DFT (r2SCAN) predicts that Ti3Pt4Ge4 in P-43m has a ρ_calc of 9.73 g/cm³, an energy above the convex hull of competing phases of 248 meV/atom, a cohesive energy Ec of 5.39 eV atom⁻¹ and a DOS(EF) of 1.14 per eV per atom.

optB88-vdW gives TlAcTe2 in R-3m a ρ_calc of 7.07 g/cm³.

r²SCAN+U predicts that RuVF8 in P-1 has a ρ_calc of 3.94 g/cm³.

r²SCAN+U predicts that Fe2O(PO4) in I41md has a ρ_calc of 4.11 g/cm³ and an energy above the convex hull of competing phases of 3 meV/atom. In the lab, Fe2O(PO4) (α, Pnma) shows a density of 4.039 g/cm³ (single crystal).

r²SCAN+rVV10 gives KAgSe in Pnma a ρ_calc of 5.14 g/cm³ and a cohesive energy Ec of 3.05 eV atom⁻¹. Experimentally, KAgSe (PbFCl type, P4/nmm) has a density of 4.84 g/cm³ (X-ray density, X-ray diffraction).

hybrid DFT (HSE06) predicts that Ba2NbMoO6 in Fm-3m has a ρ_calc of 6.81 g/cm³.

r²SCAN+rVV10 gives Li3MnBi2 in I-42d a ρ_calc of 5.75 g/cm³, an energy above the convex hull of competing phases of 85 meV/atom, a cohesive energy Ec of 2.60 eV atom⁻¹ and a DOS(EF) of 0.23 per eV per atom.

r²SCAN+rVV10 gives Ta3MoCN3 in Pmm2 a ρ_calc of 13.53 g/cm³, an energy above the convex hull of competing phases of 53 meV/atom, a cohesive energy Ec of 7.71 eV atom⁻¹ and a DOS(EF) of 0.01 per eV per atom.

DFT (PBE) gives Gd2NHCl2 in P-4m2 a ρ_calc of 5.53 g/cm³, an energy above the convex hull of competing phases of -1 meV/atom and a cohesive energy Ec of 4.70 eV atom⁻¹.

DFT (r2SCAN) predicts that BaSrMo2O6 in P4/mmm has a ρ_calc of 6.56 g/cm³, an energy above the convex hull of competing phases of -1 meV/atom, a cohesive energy Ec of 5.85 eV atom⁻¹ and a DOS(EF) of 0.29 per eV per atom.

r²SCAN+rVV10 gives FeOCl-type ZrNI a ρ_calc of 5.30 g/cm³, an energy above the convex hull of competing phases of -130 meV/atom and a cohesive energy Ec of 5.74 eV atom⁻¹. Measurements on it find a density of 5.31 g/cm³ (FeOCl type, X-ray density, X-ray powder diffraction).

DFT (r2SCAN) gives Sr2Bi2O2Se3 in C2/m a ρ_calc of 6.42 g/cm³, an energy above the convex hull of competing phases of -53 meV/atom and a cohesive energy Ec of 4.07 eV atom⁻¹.

DFT (r2SCAN) predicts that LiVF3 in R32 has a ρ_calc of 3.60 g/cm³, an energy above the convex hull of competing phases of 32 meV/atom and a cohesive energy Ec of 4.84 eV atom⁻¹.

DFT (PBE) predicts that La3Al2Ge2 in Immm has a ρ_calc of 5.56 g/cm³, an energy above the convex hull of competing phases of -7 meV/atom, a cohesive energy Ec of 4.57 eV atom⁻¹ and a DOS(EF) of 0.52 per eV per atom.

DFT (r2SCAN) predicts that Er11Au3 in Pnma has a ρ_calc of 10.21 g/cm³ and a DOS(EF) of 0.65 per eV per atom.

DFT (r2SCAN) gives Mg4O(SO4)3 in P-43m a ρ_calc of 1.41 g/cm³, an energy above the convex hull of competing phases of 99 meV/atom and a cohesive energy Ec of 4.74 eV atom⁻¹.

DFT (PBE) gives ReO3 in P-31c a ρ_calc of 8.02 g/cm³, an energy above the convex hull of competing phases of 91 meV/atom, a cohesive energy Ec of 5.88 eV atom⁻¹ and a DOS(EF) of 0.28 per eV per atom. Measurements on ReO3 (Pm-3m) find a density of 7.43 g/cm³.

DFT (r2SCAN) gives FeNiB in Fmmm a ρ_calc of 7.83 g/cm³, an energy above the convex hull of competing phases of 55 meV/atom, a cohesive energy Ec of 5.38 eV atom⁻¹ and a DOS(EF) of 0.56 per eV per atom.

DFT (r2SCAN) predicts that U2RuN2 in I4/mmm has a ρ_calc of 13.68 g/cm³, a cohesive energy Ec of 6.58 eV atom⁻¹ and a DOS(EF) of 0.559 per eV per atom.

DFT (r2SCAN) predicts that CuRuO3 in C2 has a ρ_calc of 6.78 g/cm³, an energy above the convex hull of competing phases of 126 meV/atom and a cohesive energy Ec of 4.64 eV atom⁻¹.

DFT (r2SCAN) gives NiPb2Bi4 in I4/mmm a ρ_calc of 9.17 g/cm³, an energy above the convex hull of competing phases of 60 meV/atom, a cohesive energy Ec of 2.71 eV atom⁻¹ and a DOS(EF) of 0.23 per eV per atom.

DFT (PBE) predicts that TlF in F-43m has a ρ_calc of 6.35 g/cm³, an energy above the convex hull of competing phases of 58 meV/atom and a cohesive energy Ec of 3.26 eV atom⁻¹. In experiments on TlF (Pbcm), the density is 8.36 g/cm³ (293 K) and the cohesive energy is 582 kJ/mol (heats of formation).

r²SCAN+D4 gives AsCl7 in P21/m a ρ_calc of 2.05 g/cm³ and an energy above the convex hull of competing phases of 44 meV/atom.

DFT (PBE) predicts that LiYRh2 in Fm-3m has a ρ_calc of 7.53 g/cm³, an energy above the convex hull of competing phases of 95 meV/atom, a cohesive energy Ec of 4.77 eV atom⁻¹ and a DOS(EF) of 0.43 per eV per atom.

r²SCAN+rVV10 predicts that ZnSi(OH)6 in P21 has a ρ_calc of 3.41 g/cm³, an energy above the convex hull of competing phases of 14 meV/atom and a cohesive energy Ec of 4.26 eV atom⁻¹.

r²SCAN+rVV10 gives K3AlF6 in Fm-3m a ρ_calc of 2.80 g/cm³, an energy above the convex hull of competing phases of 21 meV/atom and a cohesive energy Ec of 4.64 eV atom⁻¹.

DFT (r2SCAN) predicts that Na2TmScO4 in R-3m has a ρ_calc of 5.42 g/cm³ and an energy above the convex hull of competing phases of 21 meV/atom.

DFT (PBE) predicts that ZrVW in Imma has a ρ_calc of 10.25 g/cm³, an energy above the convex hull of competing phases of -13 meV/atom, a cohesive energy Ec of 6.74 eV atom⁻¹ and a DOS(EF) of 1.28 per eV per atom.

DFT (PBEsol) predicts that BaCo2As2 in I4/mmm has a ρ_calc of 7.17 g/cm³ and a DOS(EF) of 0.90 per eV per atom.

DFT (PBE) predicts that TlI in I41/a has a ρ_calc of 6.26 g/cm³, an energy above the convex hull of competing phases of 58 meV/atom and a cohesive energy Ec of 2.28 eV atom⁻¹. When TlI (Cmcm) is measured, the cohesive energy is 2.1 eV per atom. When TlI (phase not stated) is measured, the density is 7.1 g/cm³ (one of two forms listed, form not named).

DFT (r2SCAN) predicts that KIr2Si2 in I4/mmm has a ρ_calc of 8.60 g/cm³, a cohesive energy Ec of 5.44 eV atom⁻¹ and a DOS(EF) of 0.40 per eV per atom.

r²SCAN+U+rVV10 gives KMnO2 in Pmmn a ρ_calc of 4.04 g/cm³.